Calculated properties

tetragonal Hg4STe3 (P-4m2) | TM | calculated gap between filled and empty levels 0.000 eV
monoclinic Sn4Ge3Si5 (Pm), neutral Si_i defect, 24-atom simulation cell | HSE06 | calculated gap between filled and empty levels 0.128 eV
monoclinic Hf4S2Se5Te (Pm), As_Se defect (site 4 of 5), site fraction 1/20 | BEEF-vdW | calculated gap between filled and empty levels 0.000 eV
orthorhombic Sr3Sn2O7 (strontium tin oxide) (Cmcm), Ge_O defect (site 1 of 4), site fraction 1/14 | HISS | calculated gap between filled and empty levels 1.012 eV
chalcopyrite CdSnAs2 (I-42d), Mo substituting for Cd, 1 in 8 | PBEsol | calculated gap between filled and empty levels 0.000 eV
wurtzite-stannite HgCu2GeS4 (Pmn21), Ga_Ge defect, site fraction 1/4 | HSE06 | calculated gap between filled and empty levels 0.000 eV
orthorhombic K2BC3N3 (Fdd2), O_N defect (5-fold site), site fraction 1/12 | HSE06 | calculated gap between filled and empty levels 2.440 eV | net spin moment of the cell 1 μB | largest spin moment on one atom 0.219 μB
orthorhombic Ga4As3Bi (Amm2), Ge_As defect (site 1 of 2), Ge doping level: 8.33% | HSE06 | calculated gap between filled and empty levels 0.000 eV